{"formula": "H6IrLa", "sg": "#166", "case": "-2.4% (11-20) biaxial strain", "xc": "MACE-MPA-0 (machine-learned potential)", "volume [A^3/atom]": 9.2}